Computed values

rev-vdW-DF2 predicts that Co(CH2CHCH2)(CO)3 adsorbed on Co(0001) (remark: a ligand is bound by another atom than usual) has a r(Co–O) within the adsorbate of 2.21 Å.